Calculated properties

Y,Mo-codoped polar orthorhombic ZrO2 (Pca2₁) with 6.25% Y and 3.12% Mo on the cation sites, σ = 0, Zr29Y2MoO64 SQS (one configuration), monodomain, direction 1 = longest axis, direction 3 = +P defined from the fluorite structure by r2SCAN+rVV10 (remark: not checked against measurements) → piezoelectric modulus d33 -3.0 pm/V, piezoelectric modulus d31 -4.3 pm/V, piezoelectric modulus d32 -3.4 pm/V, piezoelectric modulus d15 -3.5 pm/V, piezoelectric modulus d24 9.2 pm/V, effective piezoelectric coefficient d33,f of a clamped film along c -5.27 pm/V
polar orthorhombic (Pca21) ZrO2 with Y on 6.25% of the cation sites and V on 6.25% of the cation sites, stress-free, one quasi-random Zr28Y2V2O64 cell, single domain, axis 1 the long one and 3 along the polarization as counted from fluorite by DFT-r2SCAN (remark: not checked against measurements; the polar phase is strongly distorted; uncertain, as one strain is very soft; functionals disagree widely) → piezoelectric modulus d33 -1.7 pm/V
Se-for-anion substituted Pca21 HfO2, 1.56% of the anion sites, zero stress, Hf32O63Se supercell, single domain, axis 1 ∥ long axis, axis 3 ∥ P (fluorite reference) by DFT-HSE06 (remark: not checked against measurements) → piezoelectric modulus d33 -2.0 pm/V, piezoelectric modulus d31 -4.1 pm/V, piezoelectric modulus d32 -1.6 pm/V, piezoelectric modulus d15 -3.8 pm/V, piezoelectric modulus d24 6.1 pm/V, effective piezoelectric coefficient d33,f of a clamped film along c -3.54 pm/V
Se-for-anion substituted Pca21 Hf0.5Zr0.5O2, 1.56% of the anion sites, σ = 0, Hf16Zr16O63Se SQS (one configuration), monodomain, direction 1 = longest axis, direction 3 = +P defined from the fluorite structure by DFT-HSE06 (remark: not checked against measurements) → piezoelectric modulus d33 -1.7 pm/V, piezoelectric modulus d31 -4.1 pm/V, piezoelectric modulus d32 -1.7 pm/V, piezoelectric modulus d15 -2.7 pm/V, piezoelectric modulus d24 6.6 pm/V, effective piezoelectric coefficient d33,f of a clamped film along c -3.40 pm/V